Simulation summary

Compound	Symmetry	Case	Method	Remark	Result
3C-SiC	F-43m	B on C's site next to a vacancy of C, 3C polytype, charge +1, Cs symmetry, atom: the defect's B, with 4 Si as neighbours	PBEsol at r2SCAN's lattice	-	largest wavenumber from the one-atom partial Hessian (rest of the lattice frozen) 826 1/cm
cubic Y2O3	Ia-3, cubic	nearest-neighbor Ca_Y–H_i pair, charge 0, C1 symmetry, atom: the defect's H, with 1 O, 2 Y and 1 Ca as neighbours	r²SCAN	-	largest wavenumber from the one-atom partial Hessian (rest of the lattice frozen) 3325 1/cm; Einstein wavenumber along the intermediate principal axis (all other atoms fixed) 919 1/cm; ν̃_E (softest axis, all other atoms fixed) 728 1/cm
A-La2O3	-	nearest-neighbor N_O–V_La pair, charge +1, at a 4-fold site of O, C1 symmetry, atom: the defect's N, with 2 O and 3 La as neighbours	r²SCAN	-	largest wavenumber from the one-atom partial Hessian (rest of the lattice frozen) 836 1/cm; Einstein wavenumber along the intermediate principal axis (all other atoms fixed) 654 1/cm; ν̃_E (softest axis, all other atoms fixed) 160 1/cm
o-HfO2	Pca21, orthorhombic	nearest-neighbor N_O–Si_Hf pair, charge +3, at a 3-fold site of O, C1 symmetry, atom: the defect's N, with 2 O and 1 Si as neighbours	r²SCAN	-	largest wavenumber from the one-atom partial Hessian (rest of the lattice frozen) 802 1/cm; Einstein wavenumber along the intermediate principal axis (all other atoms fixed) 604 1/cm; ν̃_E (softest axis, all other atoms fixed) 555 1/cm
θ-Al2O3	C2/m, monoclinic	nearest-neighbor Si_Al–V_O pair, charge +1, at a 3-fold site of O, C1 symmetry, atom: the defect's Si, with 3 O as neighbours	HSE06 at r2SCAN's lattice	-	largest wavenumber from the one-atom partial Hessian (rest of the lattice frozen) 573 1/cm
wurtzite GaN	P63mc	Li on Ga's site next to Mn on Ga's site, charge -2, Cs symmetry, atom: the defect's Li, with 4 N as neighbours	r²SCAN	-	largest wavenumber from the one-atom partial Hessian (rest of the lattice frozen) 482 1/cm; Einstein wavenumber along the intermediate principal axis (all other atoms fixed) 468 1/cm; ν̃_E (softest axis, all other atoms fixed) 416 1/cm
c-BN	-	C_B center, charge -1, Cs symmetry, atom: the defect's C, with 3 N and 1 B as neighbours	RPBE at r2SCAN's lattice	-	largest wavenumber from the one-atom partial Hessian (rest of the lattice frozen) 1006 1/cm
monoclinic Ga2O3	-	nearest-neighbor Be_Ga–F_O pair, charge +1, at a 4-fold site of Ga and a 3-fold site of O, C1 symmetry, atom: the defect's F, with 1 Be, 2 Ga and 1 O as neighbours	r²SCAN	a nearby empty level may soften the modes too much	largest wavenumber from the one-atom partial Hessian (rest of the lattice frozen) 272 1/cm; Einstein wavenumber along the intermediate principal axis (all other atoms fixed) 254 1/cm; ν̃_E (softest axis, all other atoms fixed) 246 1/cm